## Hf(OiPr)4 adsorbed on amorphous SiO2 with 4.1 Si-CH3 per nm², coverage 0.34 per nm², reacted: split into HfC9H21O3 (on O) and C3H7O (on Si), 1 Hf-O bond opened
ωB97M-V//r²SCAN+rVV10 results
remark: not checked against measurements; one small patch, and a learned potential made the glass; counts from the monomer, though the vapour can be largely dimers; other products may be lower
reactive adsorption energy from the gas (negative if exothermic): -1.65 eV